When a neutral S interstitial in Ni6AgS8 in R-3 (30-atom cell) is calculated with HSE12s, the density of states N(E) averaged over approximately E_F ± 0.4 eV is 0.350 states/eV per atom.

When Sr3CaAl8 in P3m1 is calculated with DFT-HSE06, the density of states N(E) averaged over approximately E_F ± 0.4 eV is 0.408 states/eV per atom.

We ran r2SCAN-L on an O substitutional on P (O(P)) (site 1 of 2) in MgPtP in Pmc2_1 (1 out of 8) and found that its density of states N(E) averaged over approximately E_F ± 0.4 eV is 0.280 states/eV per atom.

When Ti2Al3Pt3 in Pmmn is calculated with DFT-r2SCAN, the density of states N(E) averaged over approximately E_F ± 0.4 eV is 0.619 states/eV per atom, the Voigt–Reuss–Hill shear modulus is 71.57 GPa, the VRH-averaged elastic modulus E is 187.9 GPa, the Voigt-Reuss-Hill Poisson ratio ν_VRH is 0.313, the longitudinal wave speed c_L in a polycrystal is 5.033 km s⁻¹ and the polycrystalline transverse sound velocity is 2.627 km s⁻¹.